Crystal, Case, Theory, Remark, Result
"silanol-terminated SiO2(101) in the α-cristobalite structure, α_OH = 4.9 OH/nm² (single silanols only)", "reaction O-Co(C5H5)* + H2O + H2O → O-Co(OH)* + CpH + H2O (co-reactant's ligand exchange; following O-H* + CoCp2 → O-Co(C5H5)* + CpH; the grafted Co is bonded to one O and one OH of the surface), periodic surface cell, 1.63 nm²", RPBE//r²SCAN+rVV10, not checked against measurements; the reference surface isn't in its lowest form; the reference surface relaxed to a lower form, "energy of co-adsorbing both molecules ahead of reaction (negative when bound) -0.80 eV; ΔE_rxn from the separated reactants to the separated products 0.40 eV; reaction energy from separated reactants to adsorbed products, before desorption -0.35 eV; total desorption energy of the two gaseous products 0.75 eV"
"Si(110), with one F on each top Si atom", "etch step (*Si)(*SiF)2SiF + H2O(g) + H2O(g) → (*Si)(*SiF)2Si(OH) + HF(g) + H2O(g) (H2O replacing F, with a second H2O as the proton's relay), 1.25 nm² cell", r²SCAN+rVV10, not checked against measurements, simultaneous adsorption energy of both reactant molecules (below zero when bound) -1.16 eV; ΔE (separated reactants → separated products) 0.20 eV; reaction energy from separated reactants to adsorbed products -0.39 eV; total desorption energy of the two gaseous products 0.59 eV